Crystal & System & Theory & Remark & O 1s core-level binding energy shift relative to the O average in the defect-free film [eV] \\
\hline
InGaZnO₄ (amorphous) & O atom (neighbours Zn at 1.98 Å (which has 5 O), Zn at 2.09 Å (4 O), In at 2.14 Å (4 O), In at 2.36 Å (3 O); 3.03 Å from the defect) at an O vacancy holding one H (charge -1; as H on metal; the missing O was bonded to 2 In, 1 Ga and 1 Zn; nearest metals Zn at 1.6 Å, Ga at 2.2 Å, In at 2.4 Å, Ga at 3.1 Å and In at 3.3 Å) & r2SCAN ΔSCF & not checked against measurements; a learned potential made the glass; metals trap two of the electrons, and in HSE06 such forms are almost never as stable as charge +1; without the cell's charged background, about 0.2 eV higher per unit of positive charge & -0.24 \\